First-principles data

## gaseous LaH2(OH), name: dihydrido(hydroxo)lanthanum
ωB97M-V//ωB97X-D3(BJ) results
contribution of lanthanum 6s atomic orbitals to the molecular orbital holding the excess electron in the relaxed anion: 35 %
contribution of lanthanum 5d atomic orbitals to the molecular orbital holding the excess electron in the relaxed anion: 27 %
fraction of the relaxed anion's excess-electron orbital outside the occupied free-atom shells: 35 %
root-mean-square radius of the excess electron's orbital at the optimized anion geometry: 3.0 Å

## gaseous La(NH2)2, name: diamidolanthanum
ωB97M-V//ωB97X-D3(BJ) results
contribution of lanthanum 6s atomic orbitals to the molecular orbital holding the excess electron in the relaxed anion: 72 %
contribution of lanthanum 5d atomic orbitals to the molecular orbital holding the excess electron in the relaxed anion: 10 %
fraction of the relaxed anion's excess-electron orbital outside the occupied free-atom shells: 16 %
root-mean-square radius of the excess electron's orbital at the optimized anion geometry: 3.2 Å